Calculations on Ta5Pt (C2/m) with DFT (PBEsol) yield an enthalpy of formation of -0.27 eV per atom.
Calculations on ReVS3Se (P3m1) with r2SCAN+rVV10 yield an enthalpy of formation of -0.71 eV per atom.
With BEEF-vdW, we obtain for the Ni-Cu-In compound Ni2CuIn (I-4m2) an enthalpy of formation of -0.03 eV per atom.
With hybrid DFT (HSE06), we obtain for the La-Ir-Al compound LaIr2Al2 (I4/mmm) (remark: doubtful: it includes the strain energy of another functional's geometry) an enthalpy of formation of -0.98 eV per atom.